{"compound": "Ge₃Si₂C", "space_group": "Cm", "system": "at 3 GPa", "method": "r²SCAN", "first-shell Ge bond distance (max.) [Å]": 2.419, "relative change in volume ΔV/V0 [%]": -2.689}
{"compound": "C₁₀H₁₀F₆IN₂P", "space_group": "C2/m", "system": "-1.5% (100) biaxial strain, out-of-plane dimension fixed", "method": "rVV10", "remark": "doubtful", "electron effective mass m* [m₀]": 2.43}